DFT results

HfC2N4 in Pbcn, orthorhombic by r²SCAN+rVV10 → bulk elastic modulus 48 GPa
Ir6TaHfB8 in P-6, hexagonal by DFT (r2SCAN) → bulk elastic modulus 287 GPa
BAsO3 in R3, rhombohedral by r²SCAN+rVV10 → bulk elastic modulus 36 GPa
ZnMgO2 in P4/nmm, tetragonal by DFT (r2SCAN) → bulk elastic modulus 179 GPa
Rb2MgHgCdTe4 in I222 by r²SCAN+rVV10 → bulk elastic modulus 20 GPa
MgO2 in P-6m2, hexagonal by DFT (r2SCAN) → bulk elastic modulus 134 GPa
RhSnSbO6 in Pc by DFT (r2SCAN) → bulk elastic modulus 209 GPa
ZnNiLuGe2 in I-4m2, tetragonal by DFT-PBEsol → bulk elastic modulus 116 GPa
Y3C2Cl2 in R-3m, rhombohedral by r²SCAN+D4 → bulk elastic modulus 47 GPa
RuCoSiP in Pmn2_1, orthorhombic by DFT (r2SCAN) → bulk elastic modulus 222 GPa
Mn2Gd2O7 in Fd-3m, cubic by DFT (r2SCAN) → bulk elastic modulus 207 GPa
Sn3Ge in P-4m2 by r²SCAN+rVV10 → bulk elastic modulus 50 GPa
Si6As8Se3 in P31m, trigonal by r²SCAN+D4 → bulk elastic modulus 27 GPa
NbNa3O4 in C2/m, monoclinic by r²SCAN+rVV10 → bulk elastic modulus 79 GPa
IrBe5 in F-43m by DFT (r2SCAN) → bulk elastic modulus 183 GPa
Ga4ZnMg2 in I4/mmm, tetragonal by DFT (r2SCAN) → bulk elastic modulus 63 GPa
RhYTe in F-43m, cubic by r²SCAN+rVV10 → bulk elastic modulus 110 GPa
Hg3As4O8 in P2_1/c, monoclinic by r²SCAN+rVV10 → bulk elastic modulus 26 GPa
TiNaS2 in P6_3/mmc, hexagonal by DFT (r2SCAN) → bulk elastic modulus 63 GPa
Mg4Pd4GeSb3 in P-43m by r²SCAN+rVV10 → bulk elastic modulus 94 GPa
CuGeSi3As3 in R3m, rhombohedral by DFT (r2SCAN) → bulk elastic modulus 79 GPa
Ag2CdGeS4 in P-42m by DFT (r2SCAN) → bulk elastic modulus 61 GPa
OsFeO4 in I4_1md, tetragonal by r²SCAN+U → bulk elastic modulus 230 GPa
ZnBe2Ni3 in P4/mmm, tetragonal by DFT (r2SCAN) → bulk elastic modulus 187 GPa
HfCdS3 in R-3, rhombohedral by DFT (r2SCAN) → bulk elastic modulus 80 GPa
Zn3CdSb2Te3 in P222_1, orthorhombic by r²SCAN+rVV10 → bulk elastic modulus 46 GPa
ZnSiBi2 in I-42d, tetragonal by r²SCAN+rVV10 → bulk elastic modulus 48 GPa
Rh3Bi2 in R-3m by DFT (r2SCAN) → bulk elastic modulus 131 GPa
WV2Se3S3 in P6_3cm, hexagonal by r²SCAN+rVV10 → bulk elastic modulus 46 GPa
CuZrPS in P3m1, trigonal by DFT (r2SCAN) → bulk elastic modulus 107 GPa
InHg3S4 in I-42m, tetragonal by DFT-PBEsol → bulk elastic modulus 55 GPa
CoVSi in Pnma, orthorhombic by DFT (r2SCAN) → bulk elastic modulus 194 GPa